At the DFT-r2SCAN level, CaNbO3 in Pnma shows a cell volume per atom of 12.2 A^3/atom.
At the DFT-r2SCAN level, monoclinic GaAl7N8 in Cm shows a cell volume per atom of 10.5 A^3/atom.